First-principles data

formula & method & remark & thermochemical threshold energy at 0 K [eV] \\
\hline
the gas-phase dissociative ionization e⁻ + HfCl2(OtBu) → HfCl(OtBu)⁺ + Cl + 2 e⁻ & B2GP-PLYP-D3(BJ)//ωB97X-D3(BJ) & not checked against measurements & 11.71 \\
the gas-phase dissociative electron attachment e⁻ + SiH2(OMe)2 → SiH2(OMe)⁻ + OCH3 & CCSD(T)//ωB97X-D3(BJ) & not checked against measurements & 3.80 \\
gas-phase dissociative ionization e⁻ + AsMe3 → AsMe2 + CH3⁺ + 2 e⁻ & PBE0-D3(BJ)//ωB97X-D3(BJ) & not checked against measurements & 12.68 \\
the gas-phase dissociative electron attachment e⁻ + MoCpF → MoCp + F⁻ & PBE0-D3(BJ)//ωB97X-D3(BJ) & not checked against measurements & 3.16 \\
the gas-phase ion-pair formation e⁻ + SnCl4(NHMe2) → SnCl4⁻ + HNMe2⁺ + e⁻ & B2GP-PLYP-D3(BJ)//ωB97X-D3(BJ) & not checked against measurements & 6.61 \\
fragmentation of gaseous Co(O2CH)2 into Co(O2CH) and O2CH⁻ upon electron capture & r2SCAN-D4//ωB97X-D3(BJ) & not checked against measurements & 1.39 \\
the gas-phase dissociative ionization e⁻ + Rh(NMe2) → Rh + NMe2⁺ + 2 e⁻ & B2GP-PLYP-D3(BJ)//ωB97X-D3(BJ) & not checked against measurements; a ground state's spin is unsure; an atom's spin-orbit lowering may be too small; the ion is taken intact, though it has a lower isomer & 11.01 \\
gas-phase ion-pair formation e⁻ + WO2(OMe) → WO2⁻ + OCH3⁺ (rearranged) + e⁻ & B2GP-PLYP-D3(BJ)//ωB97X-D3(BJ) & not checked against measurements; spin-contaminated & 10.19 \\
the gas-phase dissociative ionization e⁻ + RuOI2 → RuI2 + O⁺ + 2 e⁻ & r2SCAN-D4//ωB97X-D3(BJ) & not checked against measurements; a ground state's spin is unsure & 18.45 \\
dissociative electron attachment to gas-phase SbCl2I yielding SbClI⁻ + Cl & PBE0-D3(BJ)//ωB97X-D3(BJ) & not checked against measurements; a ground state's spin is unsure & 1.27 \\
dissociative electron attachment to gas-phase RuO(OH) yielding Ru(OH)⁻ + O & CCSD(T)//ωB97X-D3(BJ) & not checked against measurements; some of this molecule's thresholds have a large triples correction; a ground state's spin is unsure & 4.31 \\
gas-phase reaction e + RuF2(CO) → CO⁺ + RuF2 + 2e & CCSD(T)//ωB97X-D3(BJ) & not checked against measurements & 14.93 \\